First-principles data

We ran r2SCAN on ScTiGe (P4/nmm) and found that its Drude plasma frequency is 1.84 eV, its Fermi-surface rms average of vF is 1.97 ×10⁵ m/s, its figure of merit ρ0λ is 31.1 ×10⁻¹⁶ Ω m², its min. plasma freq. is 1.35 eV, its plasma frequency along the direction where it is highest is 2.05 eV and its electrical resistivity times electron mean free path (ρ·λ) for transport along the best axis is 25.8 ×10⁻¹⁶ Ω m². When Cr2RhIr (Pmm2) is calculated with r2SCAN, the Drude plasma frequency is 3.97 eV, the Fermi-surface rms average of vF is 3.39 ×10⁵ m/s, the figure of merit ρ0λ is 11.6 ×10⁻¹⁶ Ω m², the min. plasma freq. is 2.93 eV, the plasma frequency along the direction where it is highest is 4.45 eV and the electrical resistivity times electron mean free path (ρ·λ) for transport along the best axis is 9.63 ×10⁻¹⁶ Ω m². We ran r2SCAN on TiVB4 (Immm) and found that its Drude plasma frequency is 5.39 eV, its Fermi-surface rms average of vF is 5.55 ×10⁵ m/s, its figure of merit ρ0λ is 9.76 ×10⁻¹⁶ Ω m², its min. plasma freq. is 4.82 eV, its plasma frequency along the direction where it is highest is 5.72 eV and its electrical resistivity times electron mean free path (ρ·λ) for transport along the best axis is 8.75 ×10⁻¹⁶ Ω m². When SrAgGa3 (I4mm) is calculated with r2SCAN, the Drude plasma frequency is 6.01 eV, the Fermi-surface rms average of vF is 9.35 ×10⁵ m/s, the figure of merit ρ0λ is 13.0 ×10⁻¹⁶ Ω m², the min. plasma freq. is 5.36 eV, the plasma frequency along the direction where it is highest is 6.30 eV and the electrical resistivity times electron mean free path (ρ·λ) for transport along the best axis is 11.6 ×10⁻¹⁶ Ω m². We ran r2SCAN on V3C2 (Cmcm) and found that its Drude plasma frequency is 3.78 eV, its Fermi-surface rms average of vF is 3.46 ×10⁵ m/s, its figure of merit ρ0λ is 13.0 ×10⁻¹⁶ Ω m², its min. plasma freq. is 3.27 eV, its plasma frequency along the direction where it is highest is 4.49 eV and its electrical resistivity times electron mean free path (ρ·λ) for transport along the best axis is 10.1 ×10⁻¹⁶ Ω m². When Sc2Pt4GaAl (P4/mmm) is calculated with r2SCAN, the Drude plasma frequency is 6.08 eV, the Fermi-surface rms average of vF is 7.45 ×10⁵ m/s, the figure of merit ρ0λ is 10.2 ×10⁻¹⁶ Ω m², the min. plasma freq. is 6.06 eV, the plasma frequency along the direction where it is highest is 6.13 eV and the electrical resistivity times electron mean free path (ρ·λ) for transport along the best axis is 10.1 ×10⁻¹⁶ Ω m². We ran r2SCAN+rVV10 on Ba6ZnN2 (C2/m) and found that its Drude plasma frequency is 0.66 eV, its Fermi-surface rms average of vF is 1.58 ×10⁵ m/s, its figure of merit ρ0λ is 196 ×10⁻¹⁶ Ω m², its min. plasma freq. is 0.38 eV, its plasma frequency along the direction where it is highest is 0.77 eV and its electrical resistivity times electron mean free path (ρ·λ) for transport along the best axis is 145 ×10⁻¹⁶ Ω m². We ran r2SCAN+rVV10 on Tl5Te3 (I4/mcm) and found that its Drude plasma frequency is 2.39 eV, its Fermi-surface rms average of vF is 4.85 ×10⁵ m/s, its figure of merit ρ0λ is 45.4 ×10⁻¹⁶ Ω m², its min. plasma freq. is 1.90 eV, its plasma frequency along the direction where it is highest is 3.15 eV and its electrical resistivity times electron mean free path (ρ·λ) for transport along the best axis is 31.2 ×10⁻¹⁶ Ω m². When ScHf3P4 (P2/c) is calculated with r2SCAN, the Drude plasma frequency is 5.04 eV, the Fermi-surface rms average of vF is 6.97 ×10⁵ m/s, the figure of merit ρ0λ is 14.6 ×10⁻¹⁶ Ω m², the min. plasma freq. is 4.47 eV, the plasma frequency along the direction where it is highest is 5.36 eV and the electrical resistivity times electron mean free path (ρ·λ) for transport along the best axis is 13.3 ×10⁻¹⁶ Ω m². We ran r2SCAN on BaSrNi4Ge2 (P-6m2) and found that its Drude plasma frequency is 4.89 eV, its Fermi-surface rms average of vF is 5.36 ×10⁵ m/s, its figure of merit ρ0λ is 11.9 ×10⁻¹⁶ Ω m², its min. plasma freq. is 0.69 eV, its plasma frequency along the direction where it is highest is 5.97 eV and its electrical resistivity times electron mean free path (ρ·λ) for transport along the best axis is 8.05 ×10⁻¹⁶ Ω m². When Mg2Pd2Au (C2/m) is calculated with r2SCAN, the Drude plasma frequency is 6.50 eV, the Fermi-surface rms average of vF is 8.97 ×10⁵ m/s, the figure of merit ρ0λ is 10.8 ×10⁻¹⁶ Ω m², the min. plasma freq. is 6.03 eV, the plasma frequency along the direction where it is highest is 7.00 eV and the electrical resistivity times electron mean free path (ρ·λ) for transport along the best axis is 9.42 ×10⁻¹⁶ Ω m². When Zr3Sn (Pmmn) is calculated with r2SCAN, the Drude plasma frequency is 2.81 eV, the Fermi-surface rms average of vF is 3.02 ×10⁵ m/s, the figure of merit ρ0λ is 20.3 ×10⁻¹⁶ Ω m², the min. plasma freq. is 2.64 eV, the plasma frequency along the direction where it is highest is 3.10 eV and the electrical resistivity times electron mean free path (ρ·λ) for transport along the best axis is 17.6 ×10⁻¹⁶ Ω m². When FeRh5Zn4 (P4/mmm) is calculated with r2SCAN, the Drude plasma frequency is 5.85 eV, the Fermi-surface rms average of vF is 7.03 ×10⁵ m/s, the figure of merit ρ0λ is 10.5 ×10⁻¹⁶ Ω m², the min. plasma freq. is 4.34 eV, the plasma frequency along the direction where it is highest is 6.47 eV and the electrical resistivity times electron mean free path (ρ·λ) for transport along the best axis is 8.35 ×10⁻¹⁶ Ω m². We ran r2SCAN on BaLa3(BO3)4 (R32) and found that its Drude plasma frequency is 0.83 eV, its Fermi-surface rms average of vF is 0.81 ×10⁵ m/s, its figure of merit ρ0λ is 60.8 ×10⁻¹⁶ Ω m², its min. plasma freq. is 0.75 eV, its plasma frequency along the direction where it is highest is 0.87 eV and its electrical resistivity times electron mean free path (ρ·λ) for transport along the best axis is 56.3 ×10⁻¹⁶ Ω m². When LaMg5Ag4 (P4/mmm) is calculated with r2SCAN, the Drude plasma frequency is 5.55 eV, the Fermi-surface rms average of vF is 6.84 ×10⁵ m/s, the figure of merit ρ0λ is 12.1 ×10⁻¹⁶ Ω m², the min. plasma freq. is 4.09 eV, the plasma frequency along the direction where it is highest is 6.16 eV and the electrical resistivity times electron mean free path (ρ·λ) for transport along the best axis is 10.3 ×10⁻¹⁶ Ω m². When Ni5PtZn2 (Cmmm) is calculated with r2SCAN, the Drude plasma frequency is 5.28 eV, the Fermi-surface rms average of vF is 4.44 ×10⁵ m/s, the figure of merit ρ0λ is 9.37 ×10⁻¹⁶ Ω m², the min. plasma freq. is 5.04 eV, the plasma frequency along the direction where it is highest is 5.41 eV and the electrical resistivity times electron mean free path (ρ·λ) for transport along the best axis is 9.05 ×10⁻¹⁶ Ω m². We ran r2SCAN+rVV10 on BaSc2P2 (I4/mmm) and found that its Drude plasma frequency is 1.56 eV, its Fermi-surface rms average of vF is 2.36 ×10⁵ m/s, its figure of merit ρ0λ is 54.9 ×10⁻¹⁶ Ω m², its min. plasma freq. is 0.96 eV, its plasma frequency along the direction where it is highest is 1.79 eV and its electrical resistivity times electron mean free path (ρ·λ) for transport along the best axis is 44.5 ×10⁻¹⁶ Ω m². When Ca2Pt2Cu (Immm) is calculated with r2SCAN, the Drude plasma frequency is 4.51 eV, the Fermi-surface rms average of vF is 6.86 ×10⁵ m/s, the figure of merit ρ0λ is 17.5 ×10⁻¹⁶ Ω m², the min. plasma freq. is 3.72 eV, the plasma frequency along the direction where it is highest is 5.39 eV and the electrical resistivity times electron mean free path (ρ·λ) for transport along the best axis is 13.7 ×10⁻¹⁶ Ω m². When ordered AmSe1.75S0.25 (P1) is calculated with r2SCAN, the Drude plasma frequency is 2.63 eV, the Fermi-surface rms average of vF is 2.51 ×10⁵ m/s, the figure of merit ρ0λ is 27.9 ×10⁻¹⁶ Ω m², the min. plasma freq. is 1.15 eV, the plasma frequency along the direction where it is highest is 3.39 eV and the electrical resistivity times electron mean free path (ρ·λ) for transport along the best axis is 21.6 ×10⁻¹⁶ Ω m². When Ga4As3N (P-43m) is calculated with r2SCAN, the Drude plasma frequency is 0.91 eV, the Fermi-surface rms average of vF is 3.43 ×10⁵ m/s and the figure of merit ρ0λ is 238 ×10⁻¹⁶ Ω m². We ran r2SCAN on MoCrNi6 (Fmmm) and found that its Drude plasma frequency is 2.67 eV, its Fermi-surface rms average of vF is 1.88 ×10⁵ m/s, its figure of merit ρ0λ is 14.5 ×10⁻¹⁶ Ω m², its min. plasma freq. is 2.52 eV, its plasma frequency along the direction where it is highest is 2.79 eV and its electrical resistivity times electron mean free path (ρ·λ) for transport along the best axis is 13.0 ×10⁻¹⁶ Ω m². When FeNi12As3 (P4/mmm) is calculated with r2SCAN, the Drude plasma frequency is 3.82 eV, the Fermi-surface rms average of vF is 2.75 ×10⁵ m/s, the figure of merit ρ0λ is 12.1 ×10⁻¹⁶ Ω m², the min. plasma freq. is 3.18 eV, the plasma frequency along the direction where it is highest is 4.11 eV and the electrical resistivity times electron mean free path (ρ·λ) for transport along the best axis is 10.6 ×10⁻¹⁶ Ω m². When BaNi2Si2 (I4/mmm) is calculated with r2SCAN, the Drude plasma frequency is 4.84 eV, the Fermi-surface rms average of vF is 6.10 ×10⁵ m/s, the figure of merit ρ0λ is 13.3 ×10⁻¹⁶ Ω m², the min. plasma freq. is 3.45 eV, the plasma frequency along the direction where it is highest is 5.40 eV and the electrical resistivity times electron mean free path (ρ·λ) for transport along the best axis is 10.6 ×10⁻¹⁶ Ω m². We ran r2SCAN on Cu2Au2Sn (P4/mbm) and found that its Drude plasma frequency is 5.83 eV, its Fermi-surface rms average of vF is 9.47 ×10⁵ m/s, its figure of merit ρ0λ is 14.4 ×10⁻¹⁶ Ω m², its min. plasma freq. is 5.32 eV, its plasma frequency along the direction where it is highest is 6.07 eV and its electrical resistivity times electron mean free path (ρ·λ) for transport along the best axis is 13.3 ×10⁻¹⁶ Ω m².